α-anhydrous magnesium chloride
functional: PBE
remark: doubtful: it includes the strain energy of another functional's geometry
relative energy (octahedral 1T polymorph taken as zero): -0.470 meV/atom

ordered Ga0.75Al0.25N (#215), -1% [111] uniaxial strain
functional: PET-OMAD-S (machine-learned potential)
energy relative to the unstrained structure: 1.256 meV/atom
σ_uniaxial (tensile > 0): -3.538 GPa